Task: estimate the PBEsol result for Nb$_2$CO (#166) (+2% uniaxial strain along [1-100], other dimensions held).
Answer: mean distance to the nearest neighbour 2.197 Å, shortest distance from Nb to its first shell of neighbours 2.143 Å and longest distance from Nb to its first shell of neighbours 2.392 Å

Task: estimate the r²SCAN result for WZ AlAs (on the lattice of GaAs).
Answer: mean distance to the nearest neighbour 2.451 Å and mean distance from the Al site to its 4 nearest neighbours 2.454 Å